With hybrid DFT (HSE06), we obtain for a neutral Ru vacancy in Ti3RuCu2 (space group P4/mmm) (24-atom cell) (remark: doubtful) a total magnetization of the cell of 8.958 μ_B.
Calculations on H_i[0] in Ga4BAs3Sb2 (space group R3m, #160) (40-atom supercell) with hybrid DFT (HSE06) (remark: doubtful) yield a total magnetization of the cell of 1 μ_B and a largest single-site spin moment (m_max) of 0.177 μ_B.
Calculations on Bi_S (next to 3 Cd and 1 Mg) in HgCd3Mg2S6 (space group Cm, #8) (1/18 substitution) with BEEF-vdW yield a total magnetization of the cell of 0.998 μ_B and a largest single-site spin moment (m_max) of 0.278 μ_B.
With r2SCAN+D3(BJ), we obtain for Zn_Ga in Ti2Ga2O7 (space group P21/c, #14) (1/8 substitution) a total magnetization of the cell of 1 μ_B and a largest single-site spin moment (m_max) of 0.691 μ_B.
Calculations on Sr2In4O7N (space group Pma2) (middle pair) with DFT (r2SCAN) yield a total magnetization of the cell of 2 μ_B and a largest single-site spin moment (m_max) of 0.736 μ_B.
With optB88-vdW, we obtain for Y_Mo in 2H-molybdenum diselenide (1/8 substitution) (remark: doubtful: the moment doesn't fit the electron count, so bands are partly filled on this k-mesh) a total magnetization of the cell of 2.063 μ_B and a largest single-site spin moment (m_max) of 0.422 μ_B.
With DFT (r2SCAN), we obtain for V_Cl[0] in cesium hexachlorostannate (Cs2SnCl6) (space group P-3m1, #164) (27-atom supercell) a total magnetization of the cell of 1 μ_B and a largest single-site spin moment (m_max) of 0.241 μ_B.
Calculations on Cl_V (site 3 of 3) in pentavanadium octasulfide (V5S8) (space group C2/m, #12) (1/10 substitution) with HISS yield a total magnetization of the cell of 14 μ_B and a largest single-site spin moment (m_max) of 1.904 μ_B.
Calculations on Hf substituting for Nb in NbAsO5 (space group P4/n) (1 in 4) with r2SCAN+rVV10 yield a total magnetization of the cell of 1 μ_B and a largest single-site spin moment (m_max) of 0.631 μ_B.
With DFT (PBEsol), we obtain for V_Fr[0] in PdFr2Br6 (space group Fm-3m, #225) (36-atom supercell) (remark: doubtful) a total magnetization of the cell of 0.979 μ_B.
With HSEsol, we obtain for a neutral O interstitial in LiVO2 (space group I41/amd) (32-atom cell) a total magnetization of the cell of 0.000 μ_B and a largest single-site spin moment (m_max) of 1.558 μ_B.
With HSE12, we obtain for Pb substituting for Ag in AgMnSnSe4 (space group Imma) (1 in 4) a total magnetization of the cell of 16 μ_B and a largest single-site spin moment (m_max) of 4.229 μ_B.
Calculations on Co_Be in zinc-blende beryllium sulfide (space group F-43m, #216) (1/27 substitution) with PBEsol+SOC yield a total magnetization of the cell of 2.998 μ_B, a largest single-site spin moment (m_max) of 2.148 μ_B and a maximum absolute m_orb over all atomic sites of 0.139 μ_B.
Calculations on In_Sn in SnKH (space group P-1, #2) (1/12 substitution) with DFT (r2SCAN) yield a total magnetization of the cell of 1 μ_B and a largest single-site spin moment (m_max) of 0.018 μ_B.
Calculations on Pt_Ag in silver tricyanomethanide (AgC4N3) (space group Ima2, #46) (1/6 substitution) with rev-vdW-DF2 yield a total magnetization of the cell of 1 μ_B and a largest single-site spin moment (m_max) of 0.489 μ_B.
Calculations on Fe_Ti in NiAs-type titanium monosulfide (1/18 substitution) with hybrid DFT (HSE06) (remark: doubtful: the cells may be in different spin or electronic states, so their differences needn't come from the stated change) yield a total magnetization of the cell of 5.366 μ_B.
Calculations on V_K[0] in RuK2Br6 (space group C2/m, #12) (36-atom supercell) with DFT (r2SCAN) yield a total magnetization of the cell of 9 μ_B and a largest single-site spin moment (m_max) of 1.648 μ_B.
With DFT (PBEsol), we obtain for a neutral Cd interstitial in Cd5ZnS3Te3 (space group Cm) (36-atom cell) (remark: doubtful) a total magnetization of the cell of 0.213 μ_B and a largest single-site spin moment (m_max) of 0.048 μ_B.
With TASK, we obtain for Sb_Hf (next to 6 S) in a sheet of TiHf2S5Se (doped with 25% antimony) (remark: doubtful) a total magnetization of the cell of 0.333 μ_B and a largest single-site spin moment (m_max) of 0.078 μ_B.
With Hartree-Fock, we obtain for V_F[0] (3-fold site) in GaNi2AgF8 (space group Cmmm, #65) (24-atom supercell) a total magnetization of the cell of 7 μ_B and a largest single-site spin moment (m_max) of 1.912 μ_B.
Calculations on Sb_S in ZnMgS2 (space group P-4m2, #115) (1/16 substitution) with DFT (PBEsol) yield a total magnetization of the cell of 1 μ_B and a largest single-site spin moment (m_max) of 0.278 μ_B.
With MS-B86bl, we obtain for Gd_Nb in 2H-niobium disulfide (1/8 substitution) (remark: doubtful) a total magnetization of the cell of 4.351 μ_B.
With DD-RSH-CAM, we obtain for Nb_Pb in rock-salt lead telluride (1/16 substitution) a total magnetization of the cell of 3 μ_B and a largest single-site spin moment (m_max) of 2.086 μ_B.
Calculations on Mg_Al (site 2 of 3) in Al6InN7 (space group Imm2, #44) (doped with 16.7% magnesium) with PBEsol+SOC (remark: doubtful: the moment doesn't fit the electron count, so bands are partly filled on this k-mesh) yield a total magnetization of the cell of 0.823 μ_B, a largest single-site spin moment (m_max) of 0.277 μ_B and a maximum absolute m_orb over all atomic sites of 0.001 μ_B.